r2SCAN+rVV10 predicts that the reaction Ge-O-H* + ZnEt2 → Ge-O-ZnEt* + C2H6 (next cycle's ligand exchange; following O-H* + GeCl4 → O-GeCl3* + HCl and then O-GeCl3* + H2O → O-GeCl2(OH)* + HCl and then O-GeCl2(OH)* + H2O → O-GeCl(OH)2* + HCl and then O-GeCl(OH)2* + H2O → O-Ge(OH)3* + HCl; the grafted Ge is bonded to one O of the surface) on (101)-oriented alpha-cristobalite SiO₂ with a silanol number of 4.9 OH/nm2 (all single silanols) (1.63 nm² cell) has a slab HOMO energy vs. vacuum before reaction of -8.07 eV, a lowest unoccupied eigenvalue of the slab prior to the step (E_vac = 0) of -1.61 eV and an outward dipole moment of the cell at the transition state relative to the unreacted surface of 0.06 e Å.
r2SCAN+rVV10 predicts that the etch step Cl2(g) → Cl (on a further Si) + Cl (on a further Si), with the surface's Si-Si and Si-Si parted, and Si-F formed (the first reaction of Cl2 near the Si-Si back bond of (*Si)SiF3; once the site has reacted with 2 F2) on Si(111), with one F on each top Si atom (1.15 nm² cell) (remark: an adsorbed atom starts beneath the surface; its k-points omit Γ, so the gap may be too wide) has a slab HOMO energy vs. vacuum before the reaction step of -7.06 eV and a vacuum-referenced lowest unoccupied eigenvalue of the slab prior to the step of -5.55 eV.
r2SCAN+rVV10 predicts that the etch step (*N)3Si(OH) + H2O(g) + H2O(g) → (*N)2Si(OH)2 + *NH + H2O(g) (H2O breaking the Si-N back bond, with a second H2O as the proton's relay) on amorphous Si3N4 with 4.3 NH2 and 4.3 NH per nm² (at the Si that starts bonded to O at 1.65, N at 1.74, N at 1.75 and N at 1.77 Å, whose 1.75 Å bond breaks, 1.16 nm² cell) (remark: its edge-sharing tetrahedra may be unusually reactive; one patch of a glass that a learned potential made; one site of one small amorphous model; the surface is metastable, as it has a lower form) has a highest occupied energy level of the slab relative to vacuum after the reaction step and removal of any gaseous product of -4.75 eV, a bottom of the slab's unoccupied states relative to vacuum at the end of the step, with any evolved gas removed of -0.88 eV and a change in outward dipole moment per cell after the reaction step and removal of any gaseous product, relative to the surface before the step of -0.05 e Å.